Calculated properties

Calculations on half-Heusler PdSbSc (110) (t$_{film}$ = 6.7 Å) with WC (remark: doubtful: it includes the strain energy of another functional's geometry) yield a surface energy of 1.45 J/m2.